Calculated properties

[r2SCAN on r2SCAN+rVV10 geometries] Ru(0001), with a quarter layer of O in hcp hollows (2×2), surface Ru atom (bonded to H and 9 Ru; 1.2 Å below the adsorbate-free surface's top heavy atom; one of 2 alike) beside intact adsorbed SiMe3(NEt2), coverage 0.99 per nm²: ground-state Bader charge of Ru = 0.01 e, Q_Bader of Ru (final state, incl. core-hole charge) = -0.26 e